Calculated properties

* TlCdMnCl5 (space group C2/c): r2SCAN+U+rVV10 shifted to the HSE06 gap n (λ = 589 nm, E at 26° to a) 1.87, refractive index (589 nm, 47° from c) 1.89, refractive index for 589 nm light polarised parallel to the b-axis 1.90
* rhombohedral CaAu4Zn2Al (space group R-3m, no. 166): r2SCAN ωp 6.55 eV, √⟨v_F²⟩ 9.88 ×10⁵ m/s, interconnect figure of merit ρλ 11.9 ×10⁻¹⁶ Ω m², lowest plasma frequency ωp 5.14 eV, Drude plasma energy (maximum over directions) 7.15 eV, resistivity × MFP along the best axis 10.2 ×10⁻¹⁶ Ω m²